{"formula": "TaRhCuNi3", "sg": "R3m", "xc": "MACE-MPA-0 (machine-learned potential)", "B0 [GPa]": 226}
{"formula": "rhombohedral PtNi3", "sg": "R-3m", "xc": "r2SCAN", "B0 [GPa]": 222}
{"formula": "monoclinic Pt2NiCu2Al7", "sg": "Cm", "xc": "PBEsol", "B0 [GPa]": 123}
{"formula": "tetragonal VMo", "sg": "P4/nmm", "xc": "MACE-MPA-0 (machine-learned potential)", "B0 [GPa]": 257}
{"formula": "monoclinic Mg3Se2Te", "sg": "Cc", "xc": "PET-OMat-S (machine-learned potential)", "B0 [GPa]": 40}
{"formula": "tetragonal Hf2FePdSb2", "sg": "I-42d", "xc": "PBEsol", "B0 [GPa]": 147}
{"formula": "tetragonal GaSnBi", "sg": "I4mm", "xc": "PBEsol", "B0 [GPa]": 56}
{"formula": "monoclinic Sn3ZnO4", "sg": "Pm", "xc": "rVV10", "B0 [GPa]": 27}